Simulation summary

We ran rev-vdW-DF2//r²SCAN+rVV10 on the reaction H* + Cl* → HCl(g) (recombinative desorption) at the two atoms of one dimer (Si-H and Ge-Cl) on Si(001)-(2×1):H surface, apart from the reacting sites (2.36 nm² slab cell) (remark: not checked against measurements) and found that its energy change of reaction, final state = separated products is 2.23 eV, its pre-desorption reaction energy (to adsorbed products) is 2.13 eV and its desorption energy of the gas-phase product is 0.10 eV. We ran harmonic transition-state theory on rev-vdW-DF2 on the loss of one H atom from adsorbed C2H5 to the Ir(211) surface, leaving CH3CH* and H* (remark: this method missed its lab check on barriers) and found that its log10 of the forward rate coefficient in s⁻¹ at 200 °C is 12.6, its log10 of the forward rate coefficient in s⁻¹ at 300 °C is 12.7, its log10 of the forward rate coefficient in s⁻¹ at 400 °C is 12.7 and its log10 of the site-normalized backward rate constant in s⁻¹ at unit coverages, 300 °C is 7.2.